First-principles data

crystal	symmetry	theory	remark	total magnetic moment per atom [μ_B/atom]
tetragonal VIn₂Cd₄Li₅S₁₂	No. 81	r2SCAN meta-GGA	-	0.00
NiIr2O5	Cmc21	r2SCAN+U	-	0.00
monoclinic ZrY₂GeTe₆	No. 5	r2SCAN+rVV10	-	0.00
tetragonal NbYO₄	No. 141	r2SCAN meta-GGA	-	0.00
Co4CuC4	R3m	r2SCAN meta-GGA	the magnetic order is undecided	0.79
Si3As4	P-43m	r2SCAN+rVV10	-	0.00
α-Mn₂O₃	No. 61	HSE06 hybrid DFT	-	0.00
monoclinic GaZnYO₄	No. 15	r2SCAN meta-GGA	-	0.00
orthorhombic Ta₄Si₃	No. 62	r2SCAN meta-GGA	-	0.00
triclinic IrAu₃OF₄	No. 2	r2SCAN+rVV10	-	0.00
orthorhombic TiCuBaTe₃	No. 63	DFT (PBEsol)	-	0.16
monoclinic VCrMgLiO₄	No. 10	r2SCAN+U	-	0.00
trigonal Cu₃YGe₂	No. 164	r2SCAN meta-GGA	-	0.00
MoCoPd3P5	Pnma	r2SCAN+rVV10	-	0.00
Rb2GeF6	P42/mnm	r2SCAN meta-GGA	-	0.00
orthorhombic Ga₃Sc₅Li₃H₅	No. 44	r2SCAN meta-GGA	-	0.00
trigonal Mg₂SbSe₃Br	No. 164	r2SCAN+rVV10	-	0.00
monoclinic WCu₂S₇	No. 8	r2SCAN+D4	-	0.00
orthorhombic Ca₃GeS	No. 63	r2SCAN+rVV10	-	0.00
tetragonal TcTa₄Ba₃O₁₅	No. 127	r2SCAN meta-GGA	-	0.00
CuZr2MoN4	P63/mmc	r2SCAN meta-GGA	-	0.00
monoclinic NbRbCs₂Se₄	No. 14	HSEsol	-	0.00
triclinic Sn₂Cr₁₃Ni₉Be₈O₄₀	No. 2	r2SCAN meta-GGA	-	0.14
monoclinic Sn₂HgCu₂O₄	No. 12	r2SCAN+rVV10	-	0.00